| formula | case | functional | Ta–N distance to the 4 nearest N neighbors [Å] |
|---|---|---|---|
| c-boron nitride | point defect Ta_B, neutral defect with 2 unpaired electrons | hybrid DFT (HSE06) | 1.90 |